Computed values

Si in bcc W at the Σ = 3 symmetric tilt boundary, GB plane (111), rotation axis [11̄0], one solute atom per 0.70 nm²
functional: GGA-PBEsol
remark: the same calculation in r2SCAN missed its lab check
segregation energy at the most stable site, relative to a substitutional site in bulk W (negative = favorable segregation): -1.40 eV